Simulation summary

PBEsol on r2SCAN geometries run on Cl-terminated Si(100)-(2×1) with 3.4 Cl per nm² replaced by F, one impact of a neutral 25 eV Ar atom, θ = 0°, impact point 0.1 Å from the uppermost Si atom, impact parameter 0.58 Å to an F at +1.5 Å and 0.10 Å to an Si at 0 Å relative to the top, Ts = 0 K (remark: not checked against measurements; one trajectory, not a mean) finished: net energy change of the relaxed slab plus any departed species at rest, relative to the pristine slab and the free projectile = 3.01 eV
RPBE on r2SCAN geometries run on fluorinated m-HfO2(-111) slab with F coverage of 18.3 nm⁻², one impact of a neutral 75 eV Ar atom, incident along the normal, aimed at a point 0.1 Å from the middle of the widest gap between the top atoms, on a line that passes 1.73 Å from F 1.0 Å above the top and 1.85 Å from F 0.3 Å above the top, slab at 0 K (remark: not checked against measurements; an atom too slow to escape was removed all the same; one trajectory, not a mean) finished: net energy change of the relaxed slab plus any departed species at rest, relative to the pristine slab and the free projectile = 8.09 eV